{"formula": "an NbOI2-type monolayer of NbOI2", "case": "at -2% strain along the halogen-bridged axis with the other axis held, relaxed from a polar start", "xc": "PBEsol with spin-orbit coupling", "remark": "not checked against measurements", "valence band maximum at the Γ point with respect to the top-surface vacuum level [eV]": -5.165, "CBM energy at the Γ point referenced to the top-surface vacuum level [eV]": -4.511}
{"formula": "Ta replacing Si at the (211) twin in C11b-structured WSi2", "case": "most compressed Si substitutional site, solute coverage 1/0.85 nm⁻²", "xc": "DFT (r2SCAN)", "remark": "not checked against measurements", "impurity segregation energy with respect to a substitutional lattice site in bulk WSi2 (negative if bound) [eV]": -0.92}
{"formula": "monolayer MoS2, with one top S in 16 missing", "case": "reaction ZnEt2 → ZnEt* + Et* (dissociative adsorption), 1.40 nm² simulation cell", "xc": "r2SCAN+rVV10", "TS distance between the Zn and S atoms that become bonded [angstrom]": 2.56, "TS distance between the C and Mo atoms that become bonded [angstrom]": 2.71, "TS bond length of the Zn–C bond that is cleaved [angstrom]": 2.25, "νi(TS), lower bound [1/cm]": 211}
{"formula": "the reaction Mo(CH2CHCH2)Cp(CO)2* → Mo(CH2CHCH2)Cp(CO)* + CO* on Mo(321) precovered with 6.6 CO per nm²", "case": "1.67 nm² cell", "xc": "rev-vdW-DF2", "remark": "this method missed its lab check on clean surfaces' barriers; an adsorbate's ring lies on the surface, and has nearly left its metal; the saddle has no imaginary mode on a rigid slab; the saddle is mainly another motion than the bond's breaking", "activation barrier relative to the adsorbed reactant [eV]": 0.24}
{"formula": "Au substituting for Mo in amorphous MoN", "case": "mean value over the sites sampled", "xc": "DFT (r2SCAN)", "remark": "a learned potential made the glass", "Bader effective charge of Au, positive for electron loss [e]": -0.14, "V_Bader(Au) [Å³]": 18.1, "Au magmom [μ_B]": 0, "nearest-neighbour distance from Au [angstrom]": 2.17}
{"formula": "TiAlN2", "sg": "I41/amd", "case": "Nb migration by the interstitial mechanism, an ordered alloy", "xc": "DFT (r2SCAN)", "remark": "not checked against measurements; a lower path may be missing", "Em (3D) [eV]": 3.25, "highest saddle-point energy along the Nb diffusion path relative to bulk Nb [eV]": 12.23}
{"formula": "Ru_Al defect at the Σ9 (221)[1-10] symmetric tilt GB in CsCl-type NiAl", "case": "solute coverage of 4.06 nm⁻²", "xc": "r2SCAN + Landauer transport", "remark": "this method missed its lab check on pure metals' clean boundaries; a lower structure may exist; may not be converged", "solute-induced increase in specific grain boundary resistance [fΩ m²]": 0.37, "ASR (area-specific resistance) [fΩ m²]": 1.49, "mean electron reflectivity [%]": 61.2, "area-normalised Landauer conductance, G/A [×10¹⁵ S/m²]": 0.4108}
{"formula": "CHCHC adsorbed on Ni-terminated δ-Ni2Si(100) (axes b < a < c) precovered with 15.3 Si per nm²", "case": "1.05 nm² cell", "xc": "rev-vdW-DF2", "q_ads (Bader) [e]": -2.50, "change in surface work function after adsorption [eV]": -0.30, "upper end of the adsorbate's harmonic vibrational spectrum [1/cm]": 2992}
{"formula": "ferroelectric orthorhombic HfO2", "case": "C_O-H_i associate, charge +1, at a 3-fold site of O, C1 symmetry, local vibrational mode: the highest of 4, mainly a stretch of C-H", "xc": "DFT (r2SCAN)", "proportion of the vibrational mode's kinetic energy localised on the hydrogen of the defect": 0.93, "proportion of the vibrational mode's kinetic energy localised on the carbon of the defect": 0.07}
{"formula": "amorphous In-Ga mixed oxide with a molar In-to-Ga ratio of 1:5", "case": "O atom (bonded to 1 In and 2 Ga; to 3 Ga without the defect; 3.05 Å from the defect) at an O vacancy (charge +2; the missing O was bonded to 1 In and 2 Ga; nearest metals Ga at 2.1 Å, Ga at 2.4 Å, In at 2.5 Å, Ga at 3.6 Å and Ga at 3.6 Å)", "xc": "HSE06 on r2SCAN geometries", "remark": "such values missed their lab check; a learned potential made the glass; includes a lasting rearrangement of the glass; the sign means little, as η is near 1", "¹⁷O quadrupolar coupling constant C_Q [MHz]": -5.58}
{"formula": "GaP", "case": "Ga_P defect, net magnetization 1 μB (q = -1), 0 μB (q = -2)", "xc": "DD-r2SCAN", "remark": "from an extrapolated curve; such barriers missed their lab check, and real ones can be far lower", "classical activation energy for hole capture at charge -2, from the CC diagram [eV]": 1.52}
{"formula": "reaction Al(N(CH3)2)3* → Al(N(CH3)2)2* + N(CH3)2* on Al-terminated θ-CuAl2(001) precovered with 21.9 Cu per nm²", "case": "periodic surface cell of 1.83 square nanometres", "xc": "harmonic transition-state theory on optB88-vdW//rev-vdW-DF2", "remark": "the same calculation in rev-vdW-DF2 missed its lab check on clean surfaces' barriers; the surface itself rearranges; the layer has a lower arrangement that the search missed; the layer rearranges into a lower form than its reference; the layer is metastable; may be too fast, as any rise to the separated fragments isn't counted", "log10 of the forward rate constant in s⁻¹ at 200 °C": 5.1, "log10 of the forward rate constant in s⁻¹ at 300 °C": 6.5, "log10 of the forward rate constant in s⁻¹ at 400 °C": 7.5}
{"formula": "the gas-phase ion-pair formation e⁻ + SnMe3(iPr) → SnMe2(iPr)⁺ + CH3⁻ + e⁻", "xc": "CCSD(T)//ωB97X-D3(BJ)", "remark": "not checked against measurements", "thermodynamic energy threshold E_thr at 0 K [eV]": 9.20}
{"formula": "GaAs", "case": "Be_Ga-V_As associate, net magnetization 1 μB (q = -1), 0 μB (q = -2)", "xc": "DD-r2SCAN", "remark": "one charge is never the lowest (negative U); the pair isn't bound at some charges; such values missed their lab check", "vertical absorption energy for exciting an electron from the defect at charge -2 to the conduction band [eV]": 0.66, "photon energy of vertical emission on hole capture at charge -2, if radiative [eV]": 0.69}
{"formula": "α-cristobalite SiO2(101) with 4.9 single silanols per nm²", "case": "C atom (in C12H14Y; bonded to 3 C and Y; one of 2 alike) of the adsorbed product of the step O-H* + Y(MeCp)3 → O-Y(MeCp)2* + MeCpH, coverage 0.61 per nm²", "xc": "r2SCAN on r2SCAN+rVV10 geometries", "remark": "the product may have lower forms", "ground-state QTAIM charge of C [e]": -0.11, "Bader charge of C with the core hole (hole charge included) [e]": -1.25, "number of electrons gained by the adsorbate on core-hole formation from Bader analysis, which overestimates the charge transfer": 0.08}
{"formula": "product complex formed when Zr(N(CH3)2)4 is protonolyzed by CH3OH in the gas phase to Zr(N(CH3)2)3(CH3O) and HN(CH3)2", "case": "multiplicity: singlet", "xc": "PW6B95-D3(BJ)//ωB97X-D3(BJ)", "remark": "not checked against measurements", "enthalpy relative to the separated reactants at 298 K [kJ mol⁻¹]": -130.3}
{"formula": "amorphous In-Ga mixed oxide with a molar In-to-Ga ratio of 2:1", "case": "In atom (bonded to 6 O; to 5 O without the defect; 2.42 Å from the defect) at interstitial H (charge -1; as a hydroxyl; nearest metals In at 2.4 Å, In at 2.5 Å, In at 2.5 Å, In at 2.9 Å and Ga at 3.2 Å)", "xc": "HSE06 on r2SCAN geometries", "remark": "such values missed their lab check, which had only other elements; a learned potential made the glass; it may ionize in a larger cell; metals trap two of the electrons, and in HSE06 such forms are almost never as stable as charge +1; includes a lasting rearrangement of the glass", "nuclear quadrupole interaction constant C_Q(¹¹⁵In) [MHz]": 227}
{"formula": "low-density a-InGaZnO4 (ρ = 5.24 g/cm³)", "case": "In atom (with a share of the trapped electrons; neighbours O at 2.10, 2.17, 2.20, 2.24 and 2.32 Å; nearest metal In at 2.86 Å; 1.98 Å from the defect) at an O vacancy with one H 2.6 Å away (charge -1; as H on metal; the missing O was bonded to 2 In and 2 Zn; the metals nearest to the vacant site are In at 1.6 Å, In at 2.0 Å, Zn at 2.2 Å, Zn at 2.3 Å and Ga at 3.4 Å)", "xc": "LAK ΔSCF on r2SCAN geometries", "remark": "not checked against measurements; a learned potential made the glass; metals trap two of the electrons, and in HSE06 such forms are almost never as stable as charge +1; without the cell's charged background, about 0.2 eV higher per unit of positive charge", "core-electron binding energy shift ΔCEBE of In 3d from the In mean in the defect-free film [eV]": -0.71}
{"formula": "Pt(MeCp)Me3 adsorbed on a free monolayer of WSe2", "case": "not dissociated, surface concentration 0.66E14 cm-2", "xc": "HSE06-D3//r2SCAN+rVV10", "remark": "not checked against measurements", "electronic adsorption energy ΔE_ads, exothermic negative [eV]": -0.92}
{"formula": "InAlP2", "sg": "P-4m2", "case": "Ti on In's site", "xc": "r2SCAN with HSE06 band edges", "remark": "this method missed its lab check on levels", "zero-phonon line for electron capture in charge state +1 [eV]": 1.30, "reorganization energy for electron capture by the q = +1 defect [eV]": 0.19, "average vibrational quantum for electron capture by a centre of charge +1 [meV]": 40, "lower limit on the Huang–Rhys factor for electron capture by a center of charge +1": 4.6, "classical nonradiative multiphonon (NMP) barrier for electron capture in charge state +1 [eV]": 1.67, "300 K emission peak width (FWHM) for capture of a CBM electron by the +1 charge state [eV]": 0.25}
{"formula": "ZnSe", "case": "Al_Zn-H_i associate, charge 0, C3v symmetry, local vibrational mode: the 2nd highest of 3, a bend or wag of H across its bond to Al, 2-fold degenerate", "xc": "DFT (r2SCAN)", "H→D isotope shift of the defect's harmonic vibrational frequency [1/cm]": -235.2, "harmonic isotopic frequency ratio ω_H/ωD (D substituted for the H atom of the defect)": 1.404}
{"formula": "C", "sg": "Fd-3m", "case": "Al on C's site next to interstitial C, charge 0, spin 1/2, about C1 symmetry, nucleus: C with 3 C at 1.33 to 1.44 Å, part of the defect and with the most spin", "xc": "r2SCAN on HSE06 geometries", "remark": "in a test radical the isotropic part was over 25% off the all-electron value", "¹³C isotropic hyperfine parameter a_iso [MHz]": 139, "dipolar part of the ¹³C hyperfine interaction, (A∥ − A_iso)/2 [MHz]": 83.1}
{"formula": "reaction RuO(cymene)* → Ru(cymene)* + O* on Ru(10-15) precovered with 8.9 O per nm²", "case": "1.69 nm² cell, cymene: p-cymene", "xc": "harmonic transition-state theory on r2SCAN+rVV10//rev-vdW-DF2", "remark": "the same calculation in rev-vdW-DF2 missed its lab check on clean surfaces' barriers; the layer rearranges into a lower form than its reference; the layer has a lower arrangement that the search missed; the search may have missed a lower arrangement of the layer", "common logarithm of the rate constant of the back reaction in s⁻¹ per site, at 300 °C and unit coverages": 1.5}
{"formula": "C vacancy-H complex in the near-interface region of SiO2 on polar faces of 4H-SiC", "case": "depth 3.8 Å in the 4H-SiC, SiO2 on Si-face (0001), interface 1", "xc": "TASK", "remark": "one site in one model; a metastable level in HSE06; the same calculation in HSE06 missed its lab check", "trap energy ET − EV for the +3/+2 transition, with EV of 4H-SiC [eV]": 0.41, "trap energy ET − EV for the +2/+1 transition, with EV of 4H-SiC [eV]": 0.19}
{"formula": "amorphous In-Ga-Zn oxide (In:Ga:Zn = 3:2:1)", "case": "O atom (bonded to 2 In and 2 Ga; 3.31 Å from the defect) at an O vacancy with one H 6.8 Å away (charge +1; as H on metal; the missing O was bonded to 2 In, 1 Ga and 1 Zn; the metals nearest to the vacant site are Zn at 1.9 Å, In at 1.9 Å, Ga at 2.3 Å, In at 2.5 Å and In at 3.4 Å)", "xc": "LAK on r2SCAN geometries", "remark": "such values missed their lab check; a learned potential made the glass; includes a lasting rearrangement of the glass", "¹⁷O quadrupolar coupling constant C_Q [MHz]": 2.79}
{"formula": "amorphous In-Zn oxide (In:Zn = 2:1)", "case": "H atom (neighbours In at 1.80 Å (which has 4 O), In at 2.12 Å (5 O); nearest O at 2.48 and 2.56 Å) at an O vacancy holding one H (charge +1; as H on metal; the missing O was bonded to 3 In and 1 Zn; nearest metals In at 2.3 Å, In at 2.4 Å, In at 2.4 Å, Zn at 2.7 Å and In at 2.9 Å)", "xc": "DFT (r2SCAN)", "remark": "such values missed their lab check, which had only other elements; a learned potential made the glass; the structure isn't a minimum in HSE06; includes a lasting rearrangement of the glass", "²H C_Q [MHz]": 0.044, "EFG tensor asymmetry": 0.60}
{"formula": "C-type Sc2O3", "case": "N_O-V_Sc associate, charge +1, C1 symmetry, atom: the defect's N, with 2 O and 2 Sc as neighbours", "xc": "DFT (r2SCAN)", "ωE (stiffest axis, all other atoms clamped) [1/cm]": 828, "Einstein wavenumber along the intermediate principal axis (all other atoms fixed) [1/cm]": 682, "single-atom vibrational frequency in the softest direction with all other atoms frozen [1/cm]": 212}
{"formula": "one adsorbed Nb atom on the bare (100) surface of TiC", "xc": "rev-vdW-DF2", "remark": "the same calculation in r2SCAN+rVV10 missed its lab check on barriers", "lowest-barrier direction's hop activation energy [eV]": 0.873}
{"formula": "amorphous Ga-Zn oxide (Ga:Zn = 5:1)", "case": "O atom (bonded to 2 Ga and 1 Zn; 2.80 Å from the defect) (the lower in coupling of 2 such) at interstitial H (charge -1; as H on metal; nearest metals Zn at 1.6 Å, Ga at 1.8 Å, Ga at 2.7 Å, Ga at 2.8 Å and Ga at 2.8 Å)", "xc": "LAK on r2SCAN geometries", "remark": "such values missed their lab check; a learned potential made the glass; usually not the lowest form at this charge", "¹⁷O quadrupolar coupling constant C_Q [MHz]": 4.33}
{"formula": "reaction Ir(chd)* → Ir* + chd* on Ir(211)", "case": "chd: 1,3-cyclohexadiene", "xc": "RPBE//rev-vdW-DF2", "remark": "the barrier may be too low, as DFT didn't follow the whole path; the barrier may be far too high, as the path may not begin at the reactant's lowest pose; the saddle is mainly another motion than the bond's breaking", "activation barrier relative to the adsorbed reactant [eV]": 0.96}
{"formula": "SiGe (F-43m) with Be on 1.56% of the Si sites (3.7×10²⁰ cm⁻³)", "case": "ordered alloy, periodic array of neutral dopants, at the undoped r2SCAN lattice, no spin-orbit coupling", "xc": "DFT (r2SCAN)", "remark": "the same calculation in HSE06 missed its lab check", "optical hole mass with EF shifted rigidly in the undoped host bands to give the same hole count [m_e]": 0.317, "unscreened plasma energy of the undoped host in the rigid-band approximation at the same hole concentration [eV]": 1.78}
{"formula": "HBr on F-terminated Si(111), all top-layer Si dangling bonds capped by F", "case": "not dissociated, surface concentration 0.87E14 cm-2", "xc": "rev-vdW-DF2//r2SCAN+rVV10", "remark": "not checked against measurements; an idealized termination", "electronic adsorption energy ΔE_ads, exothermic negative [eV]": -0.10}